First-principles data

[r2SCAN meta-GGA] a-InGaZnO4 (cooling rate 3 K/ps), O atom (bonded to 2 Ga and 1 Zn; 2.63 Å from the defect) at interstitial H (charge -1; as a hydroxyl; nearest metals Zn at 2.3 Å, Zn at 2.6 Å, Zn at 2.6 Å, In at 2.7 Å and Zn at 2.9 Å) (remark: not checked against measurements; a learned potential made the glass; metals trap two of the electrons, and in HSE06 such forms are almost never as stable as charge +1; includes a lasting rearrangement of the glass; without the cell's charged background, about 0.2 eV higher per unit of positive charge; with the core hole its sign may differ): O 1s binding energy shift in the initial-state approximation, relative to the O mean in the pristine film = -0.01 eV, initial-state O 1s core-level binding energy shift relative to the same atom in the defect-free structure = -0.20 eV
[r2SCAN meta-GGA] amorphous In-Ga-Zn oxide (In:Ga:Zn = 2:1:1), O atom (bonded to 2 In and 1 Ga; to 3 In and 1 Ga without the defect; 2.47 Å from the defect) at an O vacancy holding one H (charge +1; as H on metal; the missing O was bonded to 2 In and 1 Ga; nearest metals In at 2.1 Å, In at 2.4 Å, Zn at 2.6 Å, Ga at 2.7 Å and Zn at 3.1 Å) (remark: not checked against measurements; a learned potential made the glass; without the cell's charged background, about 0.2 eV higher per unit of positive charge; with the core hole its sign may differ): O 1s binding energy shift in the initial-state approximation, relative to the O mean in the pristine film = -0.19 eV, initial-state O 1s core-level binding energy shift relative to the same atom in the defect-free structure = 0.10 eV
[r2SCAN meta-GGA] amorphous InZnO_x (In/Zn = 2/1), O atom (bonded to 3 In; 3.88 Å from the defect) at an O vacancy holding one H (charge -1; as H on metal; the missing O was bonded to 3 In; nearest metals In at 2.0 Å, In at 2.0 Å, In at 2.2 Å, In at 3.3 Å and In at 3.8 Å) (remark: not checked against measurements; a learned potential made the glass; the structure isn't a minimum in HSE06; it may ionize in a larger cell; metals trap two of the electrons, and in HSE06 such forms are almost never as stable as charge +1; includes a lasting rearrangement of the glass; without the cell's charged background, about 0.2 eV higher per unit of positive charge; with the core hole its sign may differ): O 1s binding energy shift in the initial-state approximation, relative to the O mean in the pristine film = -0.26 eV, initial-state O 1s core-level binding energy shift relative to the same atom in the defect-free structure = 0.16 eV